amorphous oxide of Ga and Zn in the atomic ratio 5:1, Ga atom (bonded to 5 O; 2.85 Å from the defect) at interstitial H (charge +1; as a hydroxyl; nearest metals Ga at 2.4 Å, Ga at 2.5 Å, Ga at 2.9 Å, Ga at 3.1 Å and Zn at 3.3 Å)
functional: r2SCAN
remark: not checked against measurements; a learned potential made the glass; without the cell's charged background, about 0.2 eV higher per unit of positive charge; with the core hole its sign may differ
initial-state Ga 1s core-level shift (CLS) from the mean Ga binding energy in the defect-free film: 0.28 eV
change in the atom's initial-state Ga 1s binding energy on introducing the defect: 0.15 eV

amorphous oxide of In and Ga in the atomic ratio 1:5, Ga atom (bonded to 5 O; to 4 O without the defect; 2.76 Å from the defect) at an O vacancy (charge +2; the missing O was bonded to 3 Ga; nearest metals Ga at 1.9 Å, Ga at 2.2 Å, Ga at 2.8 Å, Ga at 3.0 Å and Ga at 3.3 Å)
functional: r2SCAN
remark: not checked against measurements; a learned potential made the glass; includes a lasting rearrangement of the glass; without the cell's charged background, about 0.2 eV higher per unit of positive charge; with the core hole its sign may differ
initial-state Ga 1s core-level shift (CLS) from the mean Ga binding energy in the defect-free film: 0.05 eV
change in the atom's initial-state Ga 1s binding energy on introducing the defect: 0.07 eV

a-In–Ga–Zn–O with cation ratio In:Ga:Zn = 1:4:1, Ga atom (bonded to 4 O; 3.12 Å from the defect) at interstitial H (charge +1; as a hydroxyl; nearest metals Ga at 2.4 Å, Zn at 2.5 Å, Ga at 3.1 Å, Ga at 3.2 Å and Ga at 3.3 Å)
functional: r2SCAN
remark: not checked against measurements; a learned potential made the glass; includes a lasting rearrangement of the glass; without the cell's charged background, about 0.2 eV higher per unit of positive charge; with the core hole its sign may differ
initial-state Ga 1s core-level shift (CLS) from the mean Ga binding energy in the defect-free film: 0.08 eV
change in the atom's initial-state Ga 1s binding energy on introducing the defect: 0.16 eV

a-In–Ga–Zn–O with cation ratio In:Ga:Zn = 1:2:1, Ga atom (neighbours O at 1.86, 1.89, 1.98 and 2.07 Å; H at 1.65 Å; nearest metal Zn at 3.01 Å; 1.65 Å from the defect) at an O vacancy with one H 3.3 Å away (charge -1; as H on metal; the missing O was bonded to 2 Ga and 1 Zn; the metals nearest to the vacant site are In at 1.5 Å, Ga at 1.8 Å, Zn at 2.1 Å, In at 3.2 Å and Ga at 3.3 Å)
functional: r2SCAN
remark: not checked against measurements; a learned potential made the glass; metals trap two of the electrons, and in HSE06 such forms are almost never as stable as charge +1; without the cell's charged background, about 0.2 eV higher per unit of positive charge; with the core hole its sign may differ
initial-state Ga 1s core-level shift (CLS) from the mean Ga binding energy in the defect-free film: -0.04 eV
change in the atom's initial-state Ga 1s binding energy on introducing the defect: -0.12 eV

amorphous Ga-Zn oxide (Ga:Zn = 2:1), Ga atom (bonded to 4 O; 3.88 Å from the defect) at an O vacancy (charge +2; the missing O was bonded to 2 Ga and 1 Zn; nearest metals Zn at 1.7 Å, Ga at 2.2 Å, Ga at 2.6 Å, Ga at 3.1 Å and Zn at 3.1 Å)
functional: r2SCAN
remark: not checked against measurements; a learned potential made the glass; includes a lasting rearrangement of the glass; without the cell's charged background, about 0.2 eV higher per unit of positive charge; with the core hole its sign may differ
initial-state Ga 1s core-level shift (CLS) from the mean Ga binding energy in the defect-free film: 0.03 eV
change in the atom's initial-state Ga 1s binding energy on introducing the defect: -0.05 eV

amorphous oxide of Ga and Zn in the atomic ratio 1:1, Ga atom (bonded to 5 O; 2.70 Å from the defect) at interstitial H (charge +1; as a hydroxyl; nearest metals Zn at 2.4 Å, Zn at 2.4 Å, Zn at 2.4 Å, Zn at 2.7 Å and Ga at 2.7 Å)
functional: r2SCAN
remark: not checked against measurements; a learned potential made the glass; without the cell's charged background, about 0.2 eV higher per unit of positive charge; with the core hole its sign may differ
initial-state Ga 1s core-level shift (CLS) from the mean Ga binding energy in the defect-free film: 0.15 eV
change in the atom's initial-state Ga 1s binding energy on introducing the defect: 0.06 eV

amorphous In-Ga oxide (In:Ga = 1:2), Ga atom (bonded to 4 O; 3.58 Å from the defect) at an O vacancy with one H 4.3 Å away (charge +1; as H on metal; the missing O was bonded to 1 In and 2 Ga; the metals nearest to the vacant site are Ga at 1.9 Å, In at 2.0 Å, Ga at 2.3 Å, In at 2.9 Å and Ga at 3.5 Å)
functional: r2SCAN
remark: not checked against measurements; a learned potential made the glass; without the cell's charged background, about 0.2 eV higher per unit of positive charge; with the core hole its sign may differ
initial-state Ga 1s core-level shift (CLS) from the mean Ga binding energy in the defect-free film: 0.18 eV
change in the atom's initial-state Ga 1s binding energy on introducing the defect: 0.39 eV

a-In–Ga–Zn–O with cation ratio In:Ga:Zn = 2:3:1, Ga atom (bonded to 5 O; 2.31 Å from the defect) at interstitial H (charge +1; as a hydroxyl; nearest metals Ga at 2.3 Å, Ga at 2.6 Å, In at 2.6 Å, In at 3.0 Å and Ga at 3.0 Å)
functional: r2SCAN
remark: not checked against measurements; a learned potential made the glass; without the cell's charged background, about 0.2 eV higher per unit of positive charge; with the core hole its sign may differ
initial-state Ga 1s core-level shift (CLS) from the mean Ga binding energy in the defect-free film: 0.27 eV
change in the atom's initial-state Ga 1s binding energy on introducing the defect: 0.15 eV